BiAsSe3 [P21/c] by vdW-DF-cx -> average volume per atom 25.9 Å³ per atom
Ga5Al3SiO14 [R3] by DFT (r2SCAN) -> average volume per atom 9.8 Å³ per atom